Si vacancy close to the SiO$_2$/4H-SiC interface, SiO$_2$ covering both polar faces of the 4H-SiC, in 4H-SiC, 3.8 Å from C-face SiO$_2$/4H-SiC(000-1) interface 2, site coordinated by 4 C | DFT-HSE06 (remark: one site in one model; the defect moves or rebonds away from this site; this method missed its lab check; includes rebonding) | E$_{vert}$(+1 → 0) − E$_V$ in 4H-SiC 2.73 eV | reorganization energy in the final charge state, q = +1 → 0 0.74 eV | E$_{vert}$(0 → +1) − E$_V$ in 4H-SiC 1.25 eV | reorganization energy in the final charge state, q = 0 → +1 0.73 eV | offset ΔQ of the potential energy minima in the configuration coordinate diagram, +1/0 11.1 amu^½ Å